Simulation summary

tetragonal LaAu2Ge2 (space group No. 129), v_Au[0] defect (4-fold site), relative to the pure elements, supercell of 30 atoms / PBEsol / E_form 1.19 eV
FeCo2Pd2Pt (space group Cm) / PBEsol / density of states within about 0.4 eV of the Fermi energy 1.106 states/eV per atom / spin polarisation near the Fermi level -54.25 % / maximum site-projected spin moment 2.833 μB
FeMn3Co2Pt4 (space group Amm2) / PET-OMat-S (machine-learned potential) (remark: not the ground state) / E_form -0.10 eV atom⁻¹
orthorhombic NiB (space group No. 63), Sb_Ni defect, substitution level 1/12 / r2SCAN / density of states within about 0.4 eV of the Fermi energy 0.433 states/eV per atom
(101) tetragonal AgAlSe2 surface (space group No. 84), 17.2 Å thick film / vdW-DF3-opt2 / ionization energy 6.09 eV
Ca4IrO6 (space group R-3c), Cd substituting for Ir, 1 in 4 / r2SCAN / unit-cell edge length a 9.482 Å / cell length c 11.12 Å / average nearest-neighbor distance at the 6-coordinate dopant site 2.281 Å / relative change in volume per atom 3.323 %
orthorhombic HfCoSi3 (space group No. 65) / PBEsol / density of states within about 0.2 eV of the Fermi energy 0.276 states/eV per atom / GH 97.25 GPa / aggregate Young's modulus Y (VRH) 244.7 GPa / Poisson's ratio from the Hill-averaged bulk and shear moduli 0.258 / aggregate compressional wave velocity VP 6.353 km s⁻¹ / aggregate shear-wave velocity VS 3.629 km s⁻¹
monoclinic InSb3STe5 (space group No. 8) / r²SCAN+D3(BJ) / volume 31.2 Å^3/atom